First-principles data

Task: estimate the RPBE//rev-vdW-DF2 result for TiI* + H* → Ti* + HI* on TiN(100) (mixed N/Ti termination) (remark: no saddle, and the path may rise further; the top lies below the separated reactants or products).
Answer: Ea along the proposed path (from separately adsorbed reactants) 2.08 eV

Task: estimate the PBEsol with a finer k-mesh on r2SCAN+rVV10 geometries result for a shorted capacitor of polar (Pca21) Hf0.5Zr0.5O2 (111) between Ti(0001) electrodes (6 cation planes thick, ordered alloy, hcp Ti strained to fit the film, abrupt single-domain model, polarization counted from cubic fluorite) (remark: the same calculation in r2SCAN+rVV10 missed its lab check; the electrode is strained by up to 7.9%; an electrode reconstructed; includes any change in the interface's bonding).
Answer: change in the interfacial barrier EC − EF on ferroelectric switching (P away from minus toward the electrode) -0.10 eV

Q: What does scalar-relativistic r2SCAN give for the Al–Pt pair (neutral atoms, isolated) (lowest-energy spin-unrestricted solution found)?
A: The expectation value of the total spin-squared operator S² at r = 0.6 Å is 3.76, the expectation value of the total spin-squared operator S² at r = 0.7 Å is 3.76, the expectation value of the total spin-squared operator S² at r = 0.8 Å is 3.76, the expectation value of the total spin-squared operator S² at r = 0.9 Å is 3.76, the expectation value of the total spin-squared operator S² at r = 1 Å is 3.76 and the expectation value of the total spin-squared operator S² at r = 1.1 Å is 0.75.

Task: estimate the r2SCAN+rVV10 result for one Kr atom in glassy Si2N2O (remark: not checked against measurements; a learned potential made the glass; in some cells counted from a lower form of the glass).
Answer: dissolution energy at the most favourable site (referenced to the free gas, negative for binding, 5-cell median) 0.60 eV and zero-point-corrected solution energy at the lowest-energy site (gas-phase reference, negative when bound, median over 5 cells) 0.62 eV

Q: What does r2SCAN + SOC give for SrSn4 (Cmcm) (r2SCAN cell and atomic positions, with b > c > a)?
A: The ⟨vF⟩ is 8.25 ×10⁵ m/s.

Q: What does detailed balance with unit sticking on rev-vdW-DF2 give for cyclo[CH(CH2CH3)CH2CH2CH2CH2] adsorbed on Rh(211) (remark: this method missed its lab check on binding energies)?
A: The log10 of the thermal desorption rate constant k_des in s⁻¹ at 200 °C is 6.3, the log10 of the thermal desorption rate constant k_des in s⁻¹ at 300 °C is 8.2 and the log10 of the thermal desorption rate constant k_des in s⁻¹ at 400 °C is 9.4.

Q: What does r2SCAN with HSE06 band edges give for the Mn_Ge defect in Ge (dopant-favourable growth limit, (Δμ_Mn, Δμ_Ge) = (-0.45, 0) eV with respect to the elements) (remark: an unsure finite-size correction; not checked against measurements)?
A: The defect formation energy of the -1 charge state for EF at the valence band edge is 1.76 eV, the defect formation energy of the -2 charge state for EF at the valence band edge is 2.59 eV and the formation energy for EF in the middle of the band gap is 1.38 eV.

Q: What does optB88-vdW//r2SCAN+rVV10 give for the reaction MoCl5 → MoCl4* + Cl* at a full inhibitor layer of pentanenitrile (bound by BuCN → C5H8N* + ½ H2; 2.7 per nm²), less one molecule per cell, on pristine W(110) (1.48 nm² supercell) (remark: not checked against measurements; other bonds change too)?
A: The adsorbed-product state energy with respect to the isolated reactants is -5.72 eV.